DFT results

Si2Cl6 on the Si-terminated (10-12) surface of NbSi2 precovered with 13.7 F/nm² (periodic surface cell of 1.53 square nanometres) was studied in rev-vdW-DF2 (remark: the surface itself rearranges; may include a further rebuilding of the surface), where its longest Cl-Si bond length within the adsorbate equals 2.06 Å and its Si-Si bond length within the adsorbate equals 2.35 Å.

Si2Cl6 on Si-terminated tetragonal MoSi2(112) with 12.1 preadsorbed F atoms per nm² (periodic surface cell of 1.24 square nanometres) was studied in rev-vdW-DF2 (remark: the surface itself rearranges; may include a further rebuilding of the surface), where its longest Cl-Si bond length within the adsorbate equals 2.07 Å and its Si-Si bond length within the adsorbate equals 2.37 Å.